Q: What does r²SCAN give for monoclinic CsK3RbF5 (cesium potassium rubidium fluoride) (Cm)?
A: The ρ_calc is 3.384 g/cm3, the avg. NN distance rNN is 2.670 Å, the lattice parameter along the a axis is 12.99 Å, the b-axis length is 3.897 Å, the unit-cell parameter c is 9.581 Å and the β angle of the conventional unit cell is 119.4 deg.